Calculated properties

| formula | system | theory | result |
|---|---|---|---|
| intermediate in the oxidative addition reaction Ru(C6H6) + H2 → RuH2(C6H6) in the gas phase | triplet, with both the old and the new bonds | ωB97X-D3(BJ) | sum of Hirshfeld atomic charges Σq over the fragment from reactant 1 0.03 e; excess of spin-up over spin-down electrons on the first reactant's atoms 1.90 |
| post-reaction complex for the gas-phase ligand metathesis RhCl3 + AlH(CH3)2 → RhHCl2 + Al(CH3)2Cl | singlet | ωB97X-D3(BJ) | sum of Hirshfeld atomic charges Σq over the fragment from reactant 1 -0.27 e |
| reactant complex of the gas-phase reaction Al(CH3CH(CH3)O)(CH3)2 + cyclo[NHSiH2NHSiH2] → Al(NHSiH2NHSiH2OCH(CH3)2)(CH3)2 | singlet; second reactant: a molecular model of a silazane ring of two Si; surface modeled: silicon nitride | ωB97X-D3(BJ) | sum of Hirshfeld atomic charges Σq over the fragment from reactant 1 -0.25 e |
| reactant complex for gas-phase oxidative addition of HI to Ni(CO)3 to give NiHI(CO)3 | singlet | ωB97X-V | sum of Hirshfeld atomic charges Σq over the fragment from reactant 1 -0.18 e |
| product complex of the gas-phase silylation Ni(acac)2 + SiH4 → Ni(SiH3)(acac) + Hacac | triplet; Hacac: acetylacetone (enol), acac: acetylacetonate | ωB97X-D3(BJ) | sum of Hirshfeld atomic charges Σq over the fragment from reactant 1 0.08 e; excess of spin-up over spin-down electrons on the first reactant's atoms 1.80 |
| the reactant complex of the gas-phase reaction HfCpCl3 + cyclo[NHSiH2NHSiH2] → Hf(NHSiH2NHSiH2(cyclo[CHCHCHCHCH]))Cl3 | singlet; second reactant: a molecular model of a silazane ring of two Si; surface modeled: silicon nitride | ωB97X-D3(BJ) | sum of Hirshfeld atomic charges Σq over the fragment from reactant 1 -0.14 e |